B3PW91 predicts that tetragonal ordered Hf₀.₅Zr₀.₅O₂ [P4/nbm, tetragonal] (remark: doubtful: it includes the strain energy of another functional's geometry) has a ZrO₂–HfO₂ mixing energy (P4/nbm endmembers as reference) of 4.070 meV per atom.